{"compound": "Hf", "space_group": "P63/mmc", "system": "interstitial O, most stable site, O next to 6 Hf, O taken from O2 gas", "method": "PBEsol on rescaled r2SCAN geometries", "remark": "the same calculation in r2SCAN missed its lab check on heats of solution", "energy of solution ΔE_sol (ZPE not included) [eV]": -5.69, "impurity solution energy after r2SCAN zero-point correction [eV]": -5.66}
{"compound": "amorphous SiOCN containing 11 atomic percent hydrogen (modeled as Si₄₀O₄₀N₁₈C₁₀H₁₄)", "system": "one N2 molecule, most stable location in one simulation box, center-to-nearest-atom distance in undisturbed glass: 2.93 Å, shortest contact: N···H 2.34 Å", "method": "r2SCAN+rVV10", "remark": "not checked against measurements; the glass is a bond-switching model; for the intact gas, which may also react with the glass", "dissolution energy (referenced to the free gas, negative if favorable) [eV]": -0.31, "vibrational zero-point contribution to the solution energy E_sol [eV]": 0.02}
{"compound": "Mo interstitial in a-GeO₂", "system": "total cell charge 0, mean over cells of the lowest-energy site", "method": "DD-PBE0 on r2SCAN geometries", "remark": "not checked against measurements; a learned potential made the glass", "insertion energy relative to an isolated Mo atom [eV]": -4.21}
{"compound": "Ti₅Si₃", "space_group": "P6₃/mcm", "system": "Co substituting for Si, rich conditions defined by equilibrium with the elemental solids or by vacancy formation energies falling to zero, other intermetallic or compound phases disregarded", "method": "PBEsol on r2SCAN geometries", "remark": "not checked against measurements", "Co impurity formation energy in the Ti-rich limit, referenced to bulk Co [eV]": -0.19, "Co impurity formation energy in the Si-rich limit, referenced to bulk Co [eV]": 2.04}
{"compound": "hydrogenated amorphous silicon carbide (SiC:H) with 42% H (modelled as Si40C44H60)", "system": "one CO2 molecule, at one cell's lowest site, centred 2.87 Å from the nearest atom of the undisturbed glass, closest contact O to H 2.44 Å", "method": "rev-vdW-DF2 on r2SCAN+rVV10 geometries", "remark": "not checked against measurements; the glass is a bond-switching model; for the intact gas, which may also react with the glass", "dissolution energy (referenced to the free gas, negative if favorable) [eV]": -0.40}
{"compound": "TaC", "space_group": "Fm3̄m", "system": "Ag substituting for C", "method": "PBEsol on r2SCAN geometries", "remark": "not checked against measurements", "solution energy of Ag relative to bulk Ag and diamond [eV]": 5.74}
{"compound": "amorphous SiOₓ with x = 1.75 (modelled as Si40O70)", "system": "one H2 molecule, at one cell's lowest site, centred 3.08 Å from the nearest atom of the undisturbed glass, closest contact H to O 2.72 Å", "method": "PBE0-D3(BJ) on r2SCAN+rVV10 geometries", "remark": "not checked against measurements; the glass is a bond-switching model", "dissolution energy (referenced to the free gas, negative if favorable) [eV]": -0.16}
{"compound": "W", "space_group": "Im3̄m", "system": "O at an interstitial site, most stable position, O coordination: 4 W, O source: O₂(g)", "method": "r2SCAN+rVV10 on rescaled r2SCAN geometries", "remark": "the same calculation in r2SCAN missed its lab check on heats of solution", "energy of solution ΔE_sol (ZPE not included) [eV]": 0.81, "impurity solution energy after r2SCAN zero-point correction [eV]": 0.87}
{"compound": "Cu interstitial in a-La₂Hf₂O₇", "system": "total cell charge 0, mean over cells of the lowest-energy site", "method": "PBEsol on r2SCAN geometries", "remark": "not checked against measurements; a learned potential made the glass; charge or spin leaves the guest in some cells", "solution energy relative to bulk Cu [eV]": 2.38, "insertion energy relative to an isolated Cu atom [eV]": -1.70}
{"compound": "an extra Li atom in amorphous WN", "system": "relaxed from the largest voids, mean over sites", "method": "RPBE on r2SCAN geometries", "remark": "not checked against measurements; a learned potential made the glass", "solution energy relative to bulk Li [eV]": -0.97}
{"compound": "amorphous silicon oxycarbide with 9% C and no H (modelled as Si42C10O64)", "system": "one triplet O2 molecule, at one cell's lowest site, centred 3.04 Å from the nearest atom of the undisturbed glass, closest contact O to O 3.04 Å", "method": "rev-vdW-DF2 on r2SCAN+rVV10 geometries", "remark": "not checked against measurements; the glass is a bond-switching model; the search can miss sites where the gas takes an electron or reacts", "dissolution energy (referenced to the free gas, negative if favorable) [eV]": -0.25}
{"compound": "Ta₂N", "space_group": "P3̄1m", "system": "Mn substituting for N, lowest-energy inequivalent site", "method": "r2SCAN", "remark": "not checked against measurements", "solution energy of Mn relative to bulk Mn and N₂ [eV]": 7.13}
{"compound": "NiAl", "space_group": "Pm3̄m", "system": "Pd substituting for Ni, rich conditions defined by equilibrium with the elemental solids or by vacancy formation energies falling to zero, other intermetallic or compound phases disregarded", "method": "PBEsol on r2SCAN geometries", "remark": "not checked against measurements", "Pd impurity formation energy in the Ni-rich limit, referenced to bulk Pd [eV]": -0.22, "Pd impurity formation energy in the Al-rich limit, referenced to bulk Pd [eV]": -1.34}
{"compound": "an extra Ru atom in amorphous Ga2O3", "system": "charge +4, Fermi level at mid-gap, mean over cells' lowest sites", "method": "PBEsol on r2SCAN geometries", "remark": "not checked against measurements; a learned potential made the glass", "solution energy relative to bulk Ru [eV]": 0.82, "insertion energy relative to an isolated Ru atom [eV]": -6.95}
{"compound": "WC", "space_group": "P6̄m2", "system": "Cu substituting for W, rich conditions defined by equilibrium with the elemental solids or by vacancy formation energies falling to zero, other intermetallic or compound phases disregarded", "method": "optB86b-vdW on r2SCAN geometries", "remark": "not checked against measurements", "Cu impurity formation energy in the W-rich limit, referenced to bulk Cu [eV]": 4.60, "Cu impurity formation energy in the C-rich limit, referenced to bulk Cu [eV]": 4.10}
{"compound": "densified amorphous SiO2", "system": "one CO molecule, at one cell's lowest site, centred 2.85 Å from the nearest atom of the undisturbed glass, closest contact C to O 2.77 Å", "method": "PBE0-D3(BJ) on r2SCAN+rVV10 geometries", "remark": "not checked against measurements; the glass is a bond-switching model", "dissolution energy (referenced to the free gas, negative if favorable) [eV]": -0.17}